We ran r2SCAN+rVV10 on I41/amd Sn(110) on P21/m V2O5(001) (remark: this method failed a lab check: work of separation) and found that its work of separation is 1.01 J/m². We ran r2SCAN meta-GGA on an a-SiO₂/largely crystalline HfO₂ stack with a dipole layer of 50% Be/50% In oxide (remark: a learned potential made the glass) and found that its threshold shift is -0.078 V, its added thickness is 1.759 Å and its energy per cation from its crystalline oxide is 0.431 eV. When InP (110) covered by InAs (110) is calculated with HSE06 hybrid DFT, the valence offset (film less substrate) is 0.43 eV. We ran r2SCAN+rVV10 on Ag (111) deposited on Mo₂N (001) and found that its work of separation is 2.22 J/m², its work of adhesion (at most twice the metal's surface energy) is 2.22 J/m², its contact angle is 38 degrees and its spacing is 2.39 Å. We ran r2SCAN meta-GGA on ZrSi on O-terminated diamond(001) and found that its interface energy is -3.87 J/m². When Zr (101̄1) on InGaO₃ (101̄0) is calculated with r2SCAN+rVV10, the shortest distance across is 2.02 Å and the interface dipole is -0.41 eV. When CrNi on amorphous HfSiO4 is calculated with r2SCAN meta-GGA (remark: a learned potential made the glass; this method failed a lab check: effective work function on HfO₂), the effective work function is 4.534 eV. We ran r2SCAN+rVV10 on Al (111) deposited on LiF (001) (remark: this method failed a lab check: a work of adhesion's change between two substrates) and found that its work of separation is 0.22 J/m², its work of adhesion (at most twice the metal's surface energy) is 0.22 J/m² and its contact angle is 142 degrees. When a WSe₂/Cu₂WS₄ van der Waals heterostructure is calculated with HSE06 with r2SCAN's spin-orbit shift, the calculated lower sheet's gap is 2.485 eV and the calculated upper sheet's gap is 1.720 eV. When RuO₂ (110)/PtGeSe (010) is calculated with r2SCAN+rVV10 with HSE06 band edges (remark: this method failed a lab check: a barrier's change between two metals on one substrate), the electron barrier is 0.56 eV and the hole barrier is 0.33 eV. We ran r2SCAN meta-GGA on Pt2Si on GaAs(001) and found that its interface energy is 0.60 J/m². When the SiGe (110)/LaS interface is calculated with r2SCAN meta-GGA, the interface energy is 0.72 J/m². We ran r2SCAN+rVV10 on Fm-3m Co2FeAl(100) on F-43m ZnTe(100) (remark: this method failed a lab check: work of separation) and found that its work of separation is 1.94 J/m². We ran r2SCAN meta-GGA on crystalline VC/a-ZrO₂ (remark: a learned potential made the glass) and found that its work function of the parted electrode is 4.168 eV and its unrelaxed work of separation is 1.373 J/m². We ran r2SCAN+rVV10 with HSE06 band edges on ScAuSn (110) covered by hexagonal BN (0001) and found that its valence offset (film less substrate) is -3.25 eV and its conduction offset (film less substrate) is 2.12 eV. When P63/mmc Lu(0001) on P4/nmm BaHfN2(001) is calculated with r2SCAN+rVV10, the shortest distance across is 2.22 Å and the interface dipole is 3.29 eV.